Calculated properties

Task: estimate the HISS result for Au3Ag2In (space group Pmmn).
Answer: density of states N(E) averaged over approximately EF ± 0.4 eV 0.224 states/eV per atom